First-principles data

Task: estimate the r2SCAN-D4/SMD//B3LYP-D4 with no outer waters result for the aqueous equilibrium [Cu(H2O)4]⁺ + C2H3N3 ⇌ [Cu(C2H3N3)(H2O)2]⁺ + 2 H2O (ligand, in any protonation state: 1,2,3-triazole) (remark: the same calculation in ωB97M-V/SMD missed its lab check; the method's mean absolute error on like measurements is 8.8 log units).
Answer: log10 K_assoc at T = 25 °C 7.1

Q: What does ωB97M-V/SMD//B3LYP-D4 with no outer waters give for the formation of [Co(C5H8NO2)(H2O)4]⁺ from [Co(H2O)6]²⁺ and C5H8NO2⁻ with release of 2 H2O in aqueous solution (ligand, in any protonation state: L-prolinate) (remark: this method missed its lab check; the method's mean absolute error on like measurements is 8.1 log units)?
A: The log10 K_assoc at T = 25 °C is 12.7 and the standard reaction free energy ΔG° at 25 °C is -72.6 kJ mol⁻¹.

Q: What does ωB97M-V/C-PCM//B3LYP-D4 with no outer waters give for the aqueous-phase ligand substitution step [Pt(NH3)(H2O)3]²⁺ + NH3 ⇄ [Pt(NH3)2(H2O)2]²⁺ + H2O (remark: the same calculation in ωB97M-V/SMD missed its lab check)?
A: The log10 K_assoc at T = 25 °C is 16.7.

Q: What does r2SCAN-D4/SMD//B3LYP-D4 with 12 explicit outer waters give for the aqueous equilibrium [Co(HO2)(H2O)5]²⁺ + HO2⁻ ⇌ [Co(H2O2)(O2)(H2O)4]⁺ + H2O (ligand, in any protonation state: peroxide) (remark: the same calculation in ωB97M-V/SMD missed its lab check; the method's mean absolute error on like measurements is 1.9 log units; a ligand is largely a radical, so the oxidation state is only formal)?
A: The log10 K_assoc at T = 25 °C is 10.5.

Q: What does PBE0-D3(BJ)/SMD//B3LYP-D4 with no outer waters give for the complexation equilibrium [SiF5(H2O)]⁻(aq) + F⁻(aq) ⇌ [SiF6]²⁻(aq) + H2O (remark: the same calculation in ωB97M-V/SMD missed its lab check; the method's mean absolute error on like measurements is 8.8 log units)?
A: The log10 K_assoc at T = 25 °C is 15.3.

Q: What does ωB97M-V/SMD//B3LYP-D4 with no outer waters give for the aqueous equilibrium [Fe(NO3)(H2O)5]²⁺ + NO3⁻ ⇌ [Fe(NO3)2(H2O)4]⁺ + H2O (ligand, in any protonation state: nitrate) (remark: this method missed its lab check; the method's mean absolute error on like measurements is 8.1 log units)?
A: The log10 K_assoc at T = 25 °C is 1.8 and the standard reaction free energy ΔG° at 25 °C is -10.1 kJ mol⁻¹.

Task: estimate the r2SCAN-D4/SMD//B3LYP-D4 with 12 explicit outer waters result for the formation of [CeF2(H2O)6]⁺ from [CeF(H2O)7]²⁺ and F⁻ in water with loss of H2O (remark: the same calculation in ωB97M-V/SMD missed its lab check; the method's mean absolute error on like measurements is 1.9 log units; a structure keeps a stray imaginary mode; Ce's f orbital was held fixed, which can move it by several kJ/mol).
Answer: log10 K_assoc at T = 25 °C 4.5

Q: What does ωB97M-V/SMD//B3LYP-D4 with 12 explicit outer waters give for the aqueous-phase ligand substitution step [Pb(NH3)3(H2O)2]²⁺ + NH3 ⇄ [Pb(NH3)4(H2O)]²⁺ + H2O (remark: this method missed its lab check; the method's mean absolute error on like measurements is 1.8 log units)?
A: The log10 K_assoc at T = 25 °C is 1.2 and the standard reaction free energy ΔG° at 25 °C is -6.8 kJ mol⁻¹.

Task: estimate the PBE0-D3(BJ)/SMD//B3LYP-D4 with no outer waters result for the aqueous equilibrium [Fe(H2O)6]³⁺ + C2H2N3⁻ ⇌ [Fe(C2H3N3)(OH)(H2O)4]²⁺ + H2O (ligand, in any protonation state: 1,2,3-triazole) (remark: the same calculation in ωB97M-V/SMD missed its lab check; the method's mean absolute error on like measurements is 8.8 log units).
Answer: log10 K_assoc at T = 25 °C 23.1

Task: estimate the PBE0-D3(BJ)/SMD//B3LYP-D4 with no outer waters result for the aqueous-phase reaction [Sn(H2O)5]²⁺ + NH2OH → [Sn(NH2OH)(H2O)5]²⁺ (ligand, in any protonation state: hydroxylamine) (remark: the same calculation in ωB97M-V/SMD missed its lab check; the method's mean absolute error on like measurements is 8.8 log units).
Answer: log10 K_assoc at T = 25 °C 3.9

Task: estimate the ωB97M-V/C-PCM//B3LYP-D4 with no outer waters result for the aqueous conversion of [Au(NH3)(H2O)]⁺ and NH3 into [Au(NH3)2]⁺ and H2O (remark: the same calculation in ωB97M-V/SMD missed its lab check).
Answer: log10 K_assoc at T = 25 °C 12.9

Q: What does r2SCAN-D4/SMD//B3LYP-D4 with no outer waters give for the aqueous complexation of [Fe(H2O)6]²⁺ by C6H5O7³⁻ yielding [Fe(C6H5O7)(H2O)3]⁻ plus 3 H2O (ligand, in any protonation state: citrate) (remark: the same calculation in ωB97M-V/SMD missed its lab check; the method's mean absolute error on like measurements is 8.8 log units)?
A: The log10 K_assoc at T = 25 °C is 20.5.

Q: What does PBE0-D3(BJ)/SMD//B3LYP-D4 with no outer waters give for the formation of [In(C3H4N2)2(H2O)4]³⁺ from [In(C3H4N2)(H2O)5]³⁺ and C3H4N2 in water with loss of H2O (ligand, in any protonation state: imidazole) (remark: the same calculation in ωB97M-V/SMD missed its lab check; the method's mean absolute error on like measurements is 8.8 log units)?
A: The log10 K_assoc at T = 25 °C is 5.0.

Q: What does r2SCAN-D4/SMD//B3LYP-D4 with no outer waters give for the aqueous equilibrium [Hg(H2O)6]²⁺ + C3H4N2 ⇌ [Hg(C3H4N2)(H2O)5]²⁺ + H2O (ligand, in any protonation state: imidazole) (remark: the same calculation in ωB97M-V/SMD missed its lab check; the method's mean absolute error on like measurements is 8.8 log units)?
A: The log10 K_assoc at T = 25 °C is 7.9.

Q: What does r2SCAN-D4/SMD//B3LYP-D4 with 12 explicit outer waters give for the aqueous equilibrium [Ru(H2O)6]³⁺ + C3H6NO2⁻ ⇌ [Ru(C3H6NO2)(H2O)4]²⁺ + 2 H2O (ligand, in any protonation state: β-alaninate) (remark: the same calculation in ωB97M-V/SMD missed its lab check; the method's mean absolute error on like measurements is 1.9 log units)?
A: The log10 K_assoc at T = 25 °C is 16.4.

Q: What does r2SCAN-D4/SMD//B3LYP-D4 with no outer waters give for HO2⁻ binding to [Y(HO2)2(H2O)5]⁺ in water to give [Y(HO2)3(H2O)3] with release of 2 H2O (ligand, in any protonation state: peroxide) (remark: the same calculation in ωB97M-V/SMD missed its lab check; the method's mean absolute error on like measurements is 8.8 log units)?
A: The log10 K_assoc at T = 25 °C is 13.1.

Task: estimate the r2SCAN-D4/SMD//B3LYP-D4 with 12 explicit outer waters result for the reaction of [Co(H2O)6]²⁺ with C2O4²⁻ in water to give [Co(C2O4)(H2O)4] and 2 H2O (ligand, in any protonation state: oxalate) (remark: the same calculation in ωB97M-V/SMD missed its lab check; the method's mean absolute error on like measurements is 1.9 log units).
Answer: log10 K_assoc at T = 25 °C 9.5

Q: What does r2SCAN-D4/SMD//B3LYP-D4 with no outer waters give for the aqueous-phase ligand exchange [Al(H3SiO4)(H2O)5]²⁺ + H3SiO4⁻ → [Al(H3SiO4)2(H2O)4]⁺ + H2O (ligand, in any protonation state: silicate) (remark: the same calculation in ωB97M-V/SMD missed its lab check; the method's mean absolute error on like measurements is 8.8 log units)?
A: The log10 K_assoc at T = 25 °C is 17.2.

Q: What does ωB97M-V/C-PCM//B3LYP-D4 with no outer waters give for the aqueous equilibrium [Cu(H2O)4]⁺ + C3H10N2 ⇌ [Cu(C3H10N2)(H2O)]⁺ + 3 H2O (ligand, in any protonation state: 1,3-diaminopropane) (remark: the same calculation in ωB97M-V/SMD missed its lab check)?
A: The log10 K_assoc at T = 25 °C is 13.3.

Q: What does r2SCAN-D4/SMD//B3LYP-D4 with 12 explicit outer waters give for the aqueous-phase ligand substitution step [Zn(C3H4N2)(H2O)5]²⁺ + C3H4N2 ⇄ [Zn(C3H4N2)2(H2O)4]²⁺ + H2O (ligand, in any protonation state: pyrazole) (remark: the same calculation in ωB97M-V/SMD missed its lab check; the method's mean absolute error on like measurements is 1.9 log units)?
A: The log10 K_assoc at T = 25 °C is 1.0.

Q: What does LC-ωPBE-D3(BJ)/SMD//B3LYP-D4 with no outer waters give for the formation of [Mg(C2H4NO2)(H2O)4]⁺ from [Mg(H2O)6]²⁺ and C2H4NO2⁻ with release of 2 H2O in aqueous solution (ligand, in any protonation state: glycinate) (remark: the same calculation in ωB97M-V/SMD missed its lab check; the method's mean absolute error on like measurements is 8.8 log units)?
A: The log10 K_assoc at T = 25 °C is 9.9.

Q: What does PBE0-D3(BJ)/SMD//B3LYP-D4 with no outer waters give for the aqueous equilibrium [Zn(NH3)5]²⁺ + NH3 ⇌ [Zn(NH3)6]²⁺ (remark: the same calculation in ωB97M-V/SMD missed its lab check; the method's mean absolute error on like measurements is 8.8 log units)?
A: The log10 K_assoc at T = 25 °C is -1.4.

Q: What does PBE0-D3(BJ)/SMD//B3LYP-D4 with no outer waters give for the formation of [Fe(C5H7O2)(H2O)4]⁺ from [Fe(H2O)6]²⁺ and C5H7O2⁻ with release of 2 H2O in aqueous solution (ligand, in any protonation state: acetylacetonate) (remark: the same calculation in ωB97M-V/SMD missed its lab check; the method's mean absolute error on like measurements is 8.8 log units)?
A: The log10 K_assoc at T = 25 °C is 15.3.

Q: What does ωB97M-V/SMD//B3LYP-D4 with 12 explicit outer waters plus a DLPNO-CCSD(T) correction found without them give for the aqueous equilibrium [Zn(H2O)6]²⁺ + SO4²⁻ ⇌ [Zn(SO4)(H2O)5] + H2O (ligand, in any protonation state: sulfate) (remark: the same calculation in ωB97M-V/SMD missed its lab check; the method's mean absolute error on like measurements is 2.3 log units)?
A: The log10 K_assoc at T = 25 °C is 4.2.